| Crystal | Symmetry | Case | Method | Formation enthalpy [eV per atom] |
|---|---|---|---|---|
| ZnTi3C2O2 | P-3m1, No. 164 | - | DFT (r2SCAN) | -1.64 |
| CoPSe | Pbca, No. 61 | - | DFT (r2SCAN) | -0.47 |
| Al2Fe9B9 | Cmcm, No. 63 | - | DFT (r2SCAN) | -0.28 |
| BiTlCs2S3 | Pnma, No. 62 | - | r2SCAN+rVV10 | -0.85 |
| Co11Th3B4 | P6/mmm, No. 191 | - | DFT (r2SCAN) | -0.27 |
| KAsF6 | R-3 | - | DFT (r2SCAN) | -2.62 |
| Al3W | C2, No. 5 | - | DFT (r2SCAN) | -0.09 |
| LaBN2 | R-3c, No. 167 | - | r2SCAN+rVV10 | -1.60 |
| Nb2SnO7 | C2/c, No. 15 | - | DFT (r2SCAN) | -2.58 |
| CoGe4As2 | P-3m1, No. 164 | - | DFT (r2SCAN) | 0.12 |
| Li3ScCl6 | P63/mcm | - | r2SCAN+rVV10 | -2.26 |
| Al2Pb2S3 | P-3m1, No. 164 | - | DFT (r2SCAN) | -0.84 |
| Ti9Si12Se2S | Pmmn, No. 59 | - | DFT (r2SCAN) | -0.76 |
| AlPtLi3 | R3m, No. 160 | - | DFT (r2SCAN) | -0.57 |
| Ga2ZnTa | Cmmm, No. 65 | - | DFT (PBEsol) | -0.15 |
| MnMg2N2 | Immm, No. 71 | - | r2SCAN+rVV10 | -0.84 |
| GaMnFe2 | P4/mmm, No. 123 | - | DFT (r2SCAN) | -0.11 |
| CdLu2Se4 | Imma, No. 74 | - | r2SCAN+rVV10 | -1.64 |
| In2SeS | P63mc, No. 186 | - | r2SCAN+rVV10 | -0.67 |
| InSbO4 | I41md, No. 109 | - | DFT (r2SCAN) | -1.68 |
| VNi15Si8O32 | Cm, No. 8 | - | r2SCAN+U | -2.08 |
| AlScY | Pnma, No. 62 | nonmagnetic calculation | DFT (r2SCAN) | -0.34 |
| Pd30Rh6Te23 | P1 | - | DFT (r2SCAN) | -0.34 |
| Re5In3Rb2O20 | I-4, No. 82 | - | DFT (r2SCAN) | -1.76 |